Simulation summary

compound; symmetry; case; theory; remark; ⁹¹Zr anisotropic hyperfine coupling constant b (A∥ = a + 2b) [MHz]
ordered Hf0.5Zr0.5O2; Pc; Y_Hf-H_i complex, polar orthorhombic phase, Hf and Zr in alternate (001) planes, charge -1, spin 1/2, about C1 symmetry, nucleus: Zr with 7 O at 2.10 to 2.30 Å and 1 H at 2.57 Å, with the most spin; HSE06; "hardly checked against measurements for such a metal; this charge is never the stable one; the orbital term is left out, and may be large; the isotropic part lacks core polarization"; -17.2
m-ZrO2; -; N_O-Nb_Zr complex, charge -1, spin 1/2, on the O site with 4 Zr at a mean 2.21 Å, about C1 symmetry, nucleus: Zr with 6 O at 2.07 to 2.31 Å and 1 N at 2.19 Å, 3.34 Å from the atom with the most spin; PBEsol on HSE06 geometries; "hardly checked against measurements for such a metal; the isotropic part lacks core polarization"; -1.20
zircon-type ZrSiO4; -; N_O-P_Si complex, charge +1, spin 1/2, about Cs symmetry, nucleus: Zr with 7 O at 2.12 to 2.42 Å and 1 N at 2.33 Å, 2.33 Å from the atom with the most spin; r2SCAN on HSE06 geometries; "the isotropic part lacks core polarization; in a test radical the isotropic part was over 25% off the all-electron value"; 0.47
wurtzite AlN; P63mc; Zr on Al's site next to interstitial H, charge -1, spin 1/2, about Cs symmetry, nucleus: Zr with 1 H at 1.85 Å and 5 N at 2.09 to 2.81 Å, part of the defect and with the most spin; DD-PBE0 on HSE06 geometries; "hardly checked against measurements for such a metal; the orbital term is left out, and may be large; the isotropic part lacks core polarization"; -14.4